First-principles data

Formula & Space group & Theory & D_calc [g/cm³] & Decomposition energy (negative if stable) [meV/atom] & Cohesive energy [eV/atom] \\
\hline
MgZnO2 & I41/amd & r2SCAN+rVV10 & 5.35 & 34 & 4.61 \\
LaAgO2 & R-3m & r²SCAN & 5.96 & 22 & 5.48 \\